{"compound": "monoclinic Au7Ag2In2", "space_group": "C2/m, No. 12", "system": "neutral vacancy on the Au sublattice (VAu) (11-fold site), 33-atom cell", "method": "DFT (LDA)", "DOS near EF (about ±0.4 eV) [states/eV per atom]": 0.310}
{"compound": "tetragonal V4W3Cr", "space_group": "P4/mmm, No. 123", "system": "neutral vacancy on the vanadium sublattice (v_V) (14-fold site), 32-atom cell, from the pure elements", "method": "DFT (PBEsol)", "ΔEf [eV]": 4.1}
{"compound": "cubic Ti4Co7Ge6", "space_group": "Im-3m, No. 229", "system": "Nb incorporated on the Ti sublattice (NbTi), 1 in 8", "method": "DFT (PBEsol)", "ΔE_sub [eV]": 0.8}
{"compound": "monoclinic Cs2BaCd2Se4(010) surface", "space_group": "C2/m, No. 12", "system": "6.7 Å film", "method": "HISS+SOC", "calculated minimum direct band gap [eV]": 1.445}
{"compound": "tetragonal MgIn2GeN4", "space_group": "I-42m, No. 121", "system": "Zn incorporated on the Mg sublattice (ZnMg), 1 in 4", "method": "DD-r²SCANH", "calculated largest energy gap near the Fermi level [eV]": 2.209, "calculated energy separation between the highest filled and lowest empty states [eV]": 2.209}
{"compound": "trigonal SnGe3C2", "space_group": "P3m1, No. 156", "system": "neutral vacancy on the Ge sublattice (VGe) (site 1 of 3), 24-atom cell", "method": "v2-sregTM", "DOS near EF (about ±0.4 eV) [states/eV per atom]": 0.213}
{"compound": "In8GaBi2", "space_group": "Immm", "system": "(010) surface, 8.0 Å film", "method": "vdW-DF3-opt1", "remark": "doubtful: it includes the strain energy of another functional's geometry", "surface energy [J m-2]": 0.5}
{"compound": "hexagonal Sc2HfB6", "space_group": "P6/mmm, No. 191", "system": "neutral vacancy on the B sublattice (VB), 27-atom cell", "method": "DFT (PBEsol)", "DOS near EF (about ±0.4 eV) [states/eV per atom]": 0.309}